Calculated properties

[r2SCAN] WMo (Cm): nearest neighbours (Mo–Mo) = 2.73 Å, nearest neighbours (W–Mo) = 2.73 Å
[r²SCAN+rVV10] Sr4S3 (R-3m): nearest neighbours (Sr–S) = 3.00 Å
[r2SCAN] NiTi3Te6 (R-3): nearest neighbours (Ni–Te) = 2.70 Å, nearest neighbours (Ti–Te) = 2.78 Å
[r2SCAN] Ba3Sr2Ca3 (Immm): nearest neighbours (Sr–Ca) = 4.03 Å, nearest neighbours (Ba–Ca) = 4.12 Å
[r²SCAN+U] ZnNiMnO4 (P4122): nearest neighbours (Mn–O) = 1.87 Å, nearest neighbours (Zn–O) = 1.95 Å, nearest neighbours (Ni–O) = 2.03 Å
[r2SCAN] K2CrWN4 (P1): nearest neighbours (Cr–N) = 1.81 Å, nearest neighbours (W–N) = 1.86 Å, nearest neighbours (K–N) = 2.87 Å
[r²SCAN+rVV10] K3Sm3ThSe8 (R-3m): nearest neighbours (Th–Se) = 2.92 Å, nearest neighbours (Sm–Se) = 2.93 Å, nearest neighbours (K–Se) = 3.30 Å
[r2SCAN] Nb3BAs (Cmcm): nearest neighbours (Nb–B) = 2.20 Å, nearest neighbours (Nb–As) = 2.61 Å
[r2SCAN] Gd2Pd2O7 (Fd-3m): nearest neighbours (Pd–O) = 2.01 Å, nearest neighbours (Gd–O) = 2.22 Å
[r2SCAN] Sc4RuRh (P4/mmm): nearest neighbours (Sc–Ru) = 2.74 Å, nearest neighbours (Sc–Rh) = 2.77 Å
[r2SCAN] CaMnFeAs2 (I-4m2): nearest neighbours (Fe–As) = 2.47 Å, nearest neighbours (Mn–As) = 2.47 Å, nearest neighbours (Ca–As) = 3.23 Å
[r2SCAN] SrNiAl3 (Pnma): nearest neighbours (Ni–Al) = 2.36 Å, nearest neighbours (Sr–Al) = 3.17 Å
[r2SCAN] Ag6W3O8(TeO3)4 (C2/c): nearest neighbours (W–O) = 1.76 Å, nearest neighbours (Te–O) = 1.85 Å, nearest neighbours (Ag–O) = 2.20 Å
[r2SCAN] Ti8NiZn3 (P4/mmm): nearest neighbours (Ti–Ni) = 2.62 Å, nearest neighbours (Ti–Zn) = 2.75 Å
[r2SCAN] Ni2ZrGa (P63/mmc): nearest neighbours (Ni–Ga) = 2.44 Å, nearest neighbours (Ni–Zr) = 2.69 Å
[r²SCAN+rVV10] Ca2MgO2Br2 (I4/mmm): nearest neighbours (Mg–O) = 1.97 Å, nearest neighbours (Ca–O) = 2.47 Å, nearest neighbours (Mg–Br) = 2.83 Å
[r2SCAN] Ag2Cr2SbS6 (C2/m): nearest neighbours (Ag–S) = 2.35 Å, nearest neighbours (Cr–S) = 2.38 Å, nearest neighbours (Sb–S) = 2.60 Å
[r2SCAN] PdSb2O6 (P321): nearest neighbours (Sb–O) = 1.98 Å, nearest neighbours (Pd–O) = 2.15 Å
[r²SCAN+rVV10] Sr2GaGeSe5 (Cmc21): nearest neighbours (Ga–Se) = 2.37 Å, nearest neighbours (Ge–Se) = 2.44 Å, nearest neighbours (Sr–Se) = 3.09 Å
[r²SCAN+rVV10] KNa2LiBr4 (Cmcm): nearest neighbours (Li–Br) = 2.46 Å, nearest neighbours (Na–Br) = 2.89 Å, nearest neighbours (K–Br) = 3.28 Å
[r2SCAN] NaBe2In3F8 (P-3m1): nearest neighbours (Be–F) = 1.55 Å, nearest neighbours (Na–F) = 2.36 Å, nearest neighbours (In–F) = 2.39 Å
[r²SCAN+rVV10] FrZnBr3 (C2/m): nearest neighbours (Zn–Br) = 2.36 Å, nearest neighbours (Fr–Br) = 3.70 Å
[r²SCAN+rVV10] RbAg2IBr2 (P21/m): nearest neighbours (Ag–Br) = 2.69 Å, nearest neighbours (Ag–I) = 2.90 Å, nearest neighbours (Rb–Br) = 3.42 Å
[r2SCAN] Co5ZnGa4 (P4/mmm): nearest neighbours (Co–Ga) = 2.44 Å, nearest neighbours (Co–Zn) = 2.50 Å